According to revTPSS, Nb2Au [I4/mcm] has a reflectance at 589 nm of 59.04 %, a refractive index at 589 nm of 3.245, an extinction coefficient at 589 nm of 3.697, a refractive index at 193 nm of 1.663 and an extinction coefficient at 193 nm of 1.670.
As measured, HgS (cinnabar, P3121) has a refractive index of 2.854 (at 589 nm). According to TASK, HgS [R3m] has a reflectance at 589 nm of 22.17 %, a refractive index at 589 nm of 2.699, an extinction coefficient at 589 nm of 0.434, a refractive index at 193 nm of 1.662 and an extinction coefficient at 193 nm of 0.804.
According to r2SCAN, ordered Zr3Ge0.5Si0.5 [#187] has a reflectance at 589 nm of 54.93 %, a refractive index at 589 nm of 3.334, an extinction coefficient at 589 nm of 3.287, a refractive index at 193 nm of 1.576 and an extinction coefficient at 193 nm of 2.803.
As measured, unstrained SrTiO3 (cubic, Pm-3m) has a refractive index of 2.409 (at 589 nm, synthetic). According to HSE06+BSE, cubic SrTiO3 [Pm-3m] (+1.5% shear strain between [001] and [110]) has a reflectance at 589 nm of 18.98 % and a refractive index at 589 nm of 2.544.
As measured, unstrained P (I-43m) has a refractive index of 2.1442 (at 589 nm, isotropic form). At the r2SCAN+rVV10 level, A7 P (ε_biax = -3% in the (0001) plane, all other strains zero) shows a reflectance at 589 nm of 60.15 %, a refractive index at 589 nm of 4.693, an extinction coefficient at 589 nm of 3.834, a refractive index at 193 nm of 1.476 and an extinction coefficient at 193 nm of 3.345.
At the PBEsol level, PbSnZn2Te4 [P3m1] shows a reflectance at 589 nm of 34.59 %, a refractive index at 589 nm of 3.468, an extinction coefficient at 589 nm of 1.117, a refractive index at 193 nm of 1.064 and an extinction coefficient at 193 nm of 1.977.
At the PBEsol level, MnB4 [#58] (ε_[100] = +0.75%, uniaxial) shows a reflectance at 589 nm of 40.46 %, a refractive index at 589 nm of 4.206, an extinction coefficient at 589 nm of 1.075, a refractive index at 193 nm of 2.174 and an extinction coefficient at 193 nm of 1.816.
At the WC level, SrMgSn2Se4 [Cmmm] (+3% biaxial strain in the (100) plane) shows a reflectance at 589 nm of 51.82 %, a refractive index at 193 nm of 1.451 and an extinction coefficient at 193 nm of 1.913.
According to PBEsol, Hf4InC2Sb [P-6m2] has a reflectance at 589 nm of 49.95 %, a refractive index at 589 nm of 2.871, an extinction coefficient at 589 nm of 2.821, a refractive index at 193 nm of 1.757 and an extinction coefficient at 193 nm of 2.320.
According to r2SCAN+D3(BJ), NbPt2Se6 [C2/m] has a reflectance at 589 nm of 42.34 %, a refractive index at 589 nm of 3.869, an extinction coefficient at 589 nm of 1.770, a refractive index at 193 nm of 1.855 and an extinction coefficient at 193 nm of 1.676.
According to r2SCAN-L, ordered Ga1.5Al1.5N2P [#156] has a reflectance at 589 nm of 21.45 %, a refractive index at 589 nm of 2.725, an extinction coefficient at 589 nm of 0.034, a refractive index at 193 nm of 2.292 and an extinction coefficient at 193 nm of 2.098.
At the r2SCAN level, ordered Ge0.5Sn0.5Te [#123] (under +4.5% shear between [001] and [110]) shows a reflectance at 589 nm of 71.21 % and an extinction coefficient at 193 nm of 1.497.